Computed values

| crystal | symmetry | theory | result |
|---|---|---|---|
| Mg2Pd3Au4 | C2/m | DFT (r2SCAN) | resistivity–mean free path product along the worst axis 13.6 ×10⁻¹⁶ Ω m² |
| Nb12Bi3Sb | Pmmm | DFT (r2SCAN) | resistivity–mean free path product along the worst axis 41.4 ×10⁻¹⁶ Ω m² |
| Ba3Cu2Ge4 | C2/m | DFT (r2SCAN) | resistivity–mean free path product along the worst axis 46.2 ×10⁻¹⁶ Ω m² |
| Rb2MnIr3O12 | R-3m | DFT (r2SCAN) | resistivity–mean free path product along the worst axis 40.3 ×10⁻¹⁶ Ω m²; transport spin polarisation -10 % |